Within HSE06 hybrid DFT, SrLiAgO₂ (space group No. 115) is found to have a ΔHf of -1.60 eV atom⁻¹. Within optPBE-vdW, NbMo(110) (space group No. 227) (9.0 Å thick) is found to have a work function Φ of 4.55 eV. CaAu₄Ag₂(101) (space group No. 139) (12.8 Å thick) was studied in HSE06 hybrid DFT, where its density of electronic states g(E) within roughly 0.2 eV on either side of the Fermi level equals 0.251 states/eV per atom. Within SG4, the (100) surface of PbSn4Se5 (space group C2/m) (18.3 Å film) (remark: doubtful: the cells may differ in a second way, such as a distortion that only some of them made, so their differences needn't come from the stated change) is found to have a work function Φ of 4.42 eV. Within r2SCAN meta-GGA, the neutral Cu self-interstitial in CuSO₄ (space group No. 62) (supercell size: 48 atoms, reference: pure elements) (remark: not the ground state) is found to have an E_form of 0.67 eV. A (110) film of ErPd2Sn (about 9 Å thick, with Li for the outermost Er) was studied in DFT (PBEsol), where its average nearest-neighbour interatomic distance equals 2.663 Å, its z_max − z_min of the atomic positions equals 7.782 Å and its nearest-neighbor distance between a substituted site and the rest of the film equals 2.586 Å. Cu2SnS3 (space group Imm2) was studied in rSCAN, where its calculated band gap Eg equals 0.00 eV. Within r2SCAN meta-GGA, a Cu substitutional on Pt in HfZr₂Pt₄Sb₄ (space group No. 42) (1/12 substitution) is found to have an a-axis length of 8.982 Å, a lattice parameter b of 8.990 Å, a c of 12.53 Å, an avg. dopant–NN distance (7 neighbors) of 2.692 Å and a relative change in mean atomic volume of -0.563 %. ZnScAlSnN₄ (space group No. 6) was studied in HSE06 hybrid DFT, where its calculated band gap Eg equals 1.98 eV. A thin (001)-oriented layer of TiTaSn (thickness of about 7 Å, with substitution of the outermost Sn by Al) was studied in DFT (PBEsol), where its work function Φ equals 4.39 eV. BaPbF6 (space group R-3) was studied in DFT (PBEsol), where its elastic constant C33 equals 105.8 GPa, its elastic constant C44 equals 14.80 GPa, its Poisson's ratio νH in the Hill approximation equals 0.259, its polycrystalline longitudinal elastic wave velocity vl equals 3.240 km/s, its transverse sound velocity vt of the polycrystalline aggregate equals 1.849 km/s and its Debye characteristic temperature from elastic data equals 247.8 K. A Sb substitutional on Se (site 5 of 5) in Hf₃TiSe₅Te₃ (space group No. 156) (doped with 20% antimony) was studied in HSE06+D3(BJ), where its density of electronic states g(E) within roughly 0.4 eV on either side of the Fermi level equals 0.227 states/eV per atom. ScCo₂Al (space group No. 221) was studied in HSE06 hybrid DFT, where its calculated band gap Eg equals 0.00 eV. Within DFT-LDA, the (110) surface of Ag2CdSiSe2Te2 (space group Fmm2) (9.1 Å film) is found to have an ionization potential of 5.40 eV. The neutral Al self-interstitial in IrAl₅ (space group No. 140) (24-atom supercell, Ir-rich conditions) was studied in r2SCAN meta-GGA, where its E_form equals 2.01 eV. Within N12, an As substitutional on Sn in RhSn₂ (space group No. 140) (1/16 substitution) is found to have a density of electronic states g(E) within roughly 0.4 eV on either side of the Fermi level of 0.418 states/eV per atom. Within HISS, NaTi₇Al₄N₄ (space group No. 6) (dopants on nearby sites) (remark: doubtful: it includes the strain energy of another functional's geometry) is found to have a pair interaction energy (negative = attractive) of 0.048 eV. Within HSE06 hybrid DFT, a thin (101̄0)-oriented layer of AuBi (thickness of about 12 Å, with substitution of the outermost Bi by Sb) (remark: doubtful) is found to have a density of electronic states g(E) within roughly 0.2 eV on either side of the Fermi level of 0.334 states/eV per atom. A Pb substitutional on Ag (13-fold site) in Ag₂Sn (space group No. 189) (1/18 substitution) was studied in HSE06 hybrid DFT, where its substitution energy equals 0.57 eV. A Mn substitutional on Si in beta-Y₂Si₂O₇ (space group No. 12) (1/6 substitution) was studied in r2SCAN meta-GGA, where its substitution energy equals 4.93 eV. A Bi substitutional on Sn (site 1 of 2) in CaRu₄Sn₆ (space group No. 121) (1/18 substitution) was studied in r2SCAN meta-GGA, where its substitution energy equals 0.25 eV. Within DFT-LDA, KInS (space group No. 63) is found to have a calculated band gap Eg of 0.00 eV. A neutral Si interstitial in Si7C5Ge2 (space group Imm2) (28-atom cell) was studied in r2SCAN meta-GGA, where its density of electronic states g(E) within roughly 0.4 eV on either side of the Fermi level equals 0.116 states/eV per atom. Within SCAN+rVV10, a Ga substitutional on As in SrFe₂PAs (space group No. 107) (1/5 substitution) is found to have a substitution energy of 1.38 eV. Within r²SCAN+SOC, β-Nb₂C(112̄0) (space group No. 162) (8.1 Å thick) (remark: doubtful: it includes the strain energy of another functional's geometry) is found to have a specific surface energy of 3.36 J m-2. Within DFT (PBEsol), a Pd substitutional on Ag in Cs₄Au₃Ag (space group No. 25) (1/4 substitution) (remark: doubtful: this method may have relaxed the cell to another structure than the given one) is found to have a substitution energy of 0.36 eV. Within PBEsol+DMFT, a Ga substitutional on Mn in Ag₂MnI₄ (space group No. 111) (1/4 substitution) is found to have a largest long-lived d-shell local moment in the paramagnetic state of 4.852 μB and a largest equal-time local magnetic moment of any d shell of 4.867 μB. Sb6S2Te7 (space group C2/m) was studied in PET-MAD-S 1.6+D3(BJ) (machine-learned potential) (remark: without LO-TO splitting), where its highest-frequency Γ mode without LO–TO splitting equals 229 1/cm. Within WC, SnGe₂SiSe₄S₄ (space group No. 3) is found to have a calculated band gap Eg of 1.89 eV. The (110) surface of Ti2NbIn (space group Fm-3m) (11.6 Å film) was studied in r2SCAN meta-GGA, where its density of electronic states g(E) within roughly 0.2 eV on either side of the Fermi level equals 1.050 states/eV per atom. Within HSE06 hybrid DFT, a Ga substitutional on In in RaIn₂P₂ (space group No. 194) (1/12 substitution) is found to have a calculated largest spacing between adjacent energy levels near the Fermi level of 0.439 eV and a calculated energy gap between occupied and unoccupied states of 0.439 eV. A Zr substitutional on Bi in Ba₂BiNbO₆ (space group No. 15) (1/4 substitution) was studied in mBEEF (remark: doubtful: it includes the strain energy of another functional's geometry), where its substitution energy equals -5.79 eV.